DFT results

KBrO3(11-20) on a Ta3N5(001) substrate by r2SCAN+rVV10 with HSE06 band edges -> valence band offset ΔEv (positive if lower in Ta3N5) -2.05 eV, conduction band offset ΔEc (positive if lower in Ta3N5) 0.494 eV